DFT results

Q: What does r²SCAN give for La3BiO6 (#148)?
A: The modulus of rigidity (G) is 41 GPa and the Young modulus is 110 GPa.

Task: estimate the r²SCAN result for CaAl9ZrO15(BO3) (P63/m).
Answer: modulus of rigidity (G) 130 GPa and Young modulus 326 GPa

Q: What does r²SCAN give for WTc2Si (#225)?
A: The modulus of rigidity (G) is 124 GPa and the Young modulus is 329 GPa.

Q: What does r²SCAN give for Li3AlH6 (lithium hexahydroaluminate) (#148)?
A: The modulus of rigidity (G) is 26 GPa and the Young modulus is 63 GPa.

Task: estimate the r2SCAN+U result for NiAsO3 (#162).
Answer: modulus of rigidity (G) 50 GPa and Young modulus 130 GPa

Q: What does r²SCAN give for Mn4CoNi3Ge4 (#6)?
A: The modulus of rigidity (G) is 54 GPa and the Young modulus is 141 GPa.

Task: estimate the r²SCAN result for LaScSi (I4/mmm).
Answer: modulus of rigidity (G) 43.1 GPa and Young modulus 106 GPa

Task: estimate the r²SCAN result for MnCo2Ga3 (#164).
Answer: modulus of rigidity (G) 51 GPa and Young modulus 138 GPa

Q: What does r²SCAN give for Sr5Nb4O15 (#165)?
A: The modulus of rigidity (G) is 66.6 GPa and the Young modulus is 171 GPa.

Q: What does r²SCAN give for PbMg2Cl6 (P-31m)?
A: The modulus of rigidity (G) is 16 GPa and the Young modulus is 42 GPa.

Q: What does r²SCAN give for Ba2Sc2O5 (#46)?
A: The modulus of rigidity (G) is 51 GPa and the Young modulus is 131 GPa.

Task: estimate the r2SCAN+U result for Sr2Mn2O5 (Pbam).
Answer: modulus of rigidity (G) 81 GPa and Young modulus 199 GPa

Q: What does r²SCAN give for Mn2CoAl (#216)?
A: The modulus of rigidity (G) is 93 GPa and the Young modulus is 216 GPa.

Q: What does r2SCAN+rVV10 give for BaBS3 (P1)?
A: The modulus of rigidity (G) is 13 GPa and the Young modulus is 34 GPa.

Task: estimate the r2SCAN+rVV10 result for ordered Cs0.5Li0.5Cl (#129).
Answer: modulus of rigidity (G) 9 GPa and Young modulus 24 GPa

Task: estimate the r²SCAN result for Ag2CdSnTe3S (Cm).
Answer: modulus of rigidity (G) 14 GPa and Young modulus 37 GPa

Q: What does r²SCAN give for Hf4Co2In4Sn (#10)?
A: The modulus of rigidity (G) is 62 GPa and the Young modulus is 155 GPa.

Task: estimate the r²SCAN result for Tm2Ni3In5 (#36).
Answer: modulus of rigidity (G) 30 GPa and Young modulus 82 GPa

Task: estimate the r²SCAN result for Cd5TeSe4 (I-4).
Answer: modulus of rigidity (G) 15 GPa and Young modulus 41 GPa

Q: What does r²SCAN give for LiLaBi2 (#129)?
A: The modulus of rigidity (G) is 26 GPa and the Young modulus is 66 GPa.

Task: estimate the r²SCAN result for Rb2Sr(CO3)2 (#166).
Answer: modulus of rigidity (G) 18 GPa and Young modulus 48 GPa

Task: estimate the r²SCAN result for Ca2Mg(CO3)3 (#159).
Answer: modulus of rigidity (G) 31 GPa and Young modulus 84 GPa

Q: What does r²SCAN give for YFe3 (#166)?
A: The modulus of rigidity (G) is 55 GPa and the Young modulus is 142 GPa.

Task: estimate the r²SCAN result for Fe2N (diiron nitride) (#2).
Answer: modulus of rigidity (G) 78 GPa and Young modulus 204 GPa